DFT results

| Formula | System | Theory | Remark | Result |
|---|---|---|---|---|
| a Ga vacancy with added 2 H near the interface of SiO2 on the polar faces of GaN | 3.3 Å into the GaN from interface 1, the Ga face, (0001), of GaN against SiO2 | DFT-r2SCAN | one site in one model; a broken-symmetry spin state; not checked against measurements | binding energy (positive if bound) relative to 2 free H atoms (charge +1 before and after) 9.32 eV |
| V_Al with 2 added H near the a-Al2O3/a-InGaZnO4 interface | depth in a-Al2O3 = 1.8 Å, relative to interface 1 | DFT-HSE06 | one site in one model; not checked against measurements | binding energy (positive if bound) relative to 2 free H atoms (charge 0 before and after) 10.35 eV; binding energy (positive if bound) relative to 2 free H atoms (charge -1 before and after) 10.30 eV; binding energy (positive if bound) relative to 2 free H atoms (Fermi level at the VBM of amorphous InGaZnO4) 11.06 eV |
| Ga vacancy with added 2 H near the interface of Si3N4 on the polar faces of Al0.25Ga0.75N | depth 3.2 Å in Al0.25Ga0.75N from interface 1 between metal-polar (0001) Al0.25Ga0.75N and Si3N4 | HISS | one site in one model; a broken-symmetry spin state; not checked against measurements | binding energy (positive if bound) relative to 2 free H atoms (charge +1 before and after) 8.86 eV |
| an O vacancy with added 2 H near the interface of HfO2 on Si(001) | 2.7 Å into the amorphous HfO2 from interface 1, the upper (001) face of Si against HfO2 | DFT-r2SCAN | one site in one model; not checked against measurements | binding energy (positive if bound) relative to 2 free H atoms (charge +1 before and after) 4.60 eV; binding energy (positive if bound) relative to 2 free H atoms (charge 0 before and after) 6.19 eV |
| an O vacancy with added 2 H near the interface of amorphous La2O3 on amorphous HfO2 | 0.5 Å into the amorphous HfO2 from interface 1 | HISS | one site in one model; its depth differs with its charge; not checked against measurements | binding energy (positive if bound) relative to 2 free H atoms (charge +1 before and after) 5.07 eV |
| O vacancy with added 2 H near the interface of SiO2 on Si(001) (model 2) | depth in Si = 0.8 Å, relative to interface 1 | DFT-HSE06 | one site in one model; not checked against measurements | binding energy (positive if bound) relative to 2 free H atoms (charge 0 before and after) 4.52 eV; binding energy (positive if bound) relative to 2 free H atoms (Fermi level at the VBM of Si) 4.52 eV; binding energy (positive if bound) relative to 2 free H atoms (Fermi level at mid-gap of Si) 4.52 eV; binding energy (positive if bound) relative to 2 free H atoms (Fermi level at the CBM of Si) 4.52 eV |
| N-vacancy–2H complex near the interface of an Al2O3 overlayer on GaN(0001) | in the GaN, 1.5 Å away from interface 1 with Al2O3, gallium face (0001) | HISS | one site in one model; the defect moves or rebonds away from this site; includes a wider rearrangement of the stack; not checked against measurements | binding energy (positive if bound) relative to 2 free H atoms (charge +2 before and after) 3.67 eV; binding energy (positive if bound) relative to 2 free H atoms (charge +1 before and after) 3.43 eV |
| V_O + 2H defect close to the orthorhombic HfO2(100)/amorphous SiO2 interface | at a depth of 0.7 Å in orthorhombic HfO2, measured from interface 1 | HISS | one site in one model; not checked against measurements | binding energy (positive if bound) relative to 2 free H atoms (charge +1 before and after) 4.70 eV; binding energy (positive if bound) relative to 2 free H atoms (charge 0 before and after) 6.04 eV; binding energy (positive if bound) relative to 2 free H atoms (Fermi level at the CBM of orthorhombic HfO2) 6.42 eV |
| complex of one oxygen vacancy and 2 hydrogen atoms near the interface of Si4O5N2 on Si(001) | depth in Si = 0.6 Å, relative to interface 2 | HISS | one site in one model; a nearby site is lower; a lower state of another sort isn't counted; not checked against measurements | binding energy (positive if bound) relative to 2 free H atoms (charge 0 before and after) 4.57 eV; binding energy (positive if bound) relative to 2 free H atoms (Fermi level at the VBM of Si) 4.57 eV; binding energy (positive if bound) relative to 2 free H atoms (Fermi level at mid-gap of Si) 4.57 eV; binding energy (positive if bound) relative to 2 free H atoms (Fermi level at the CBM of Si) 4.57 eV |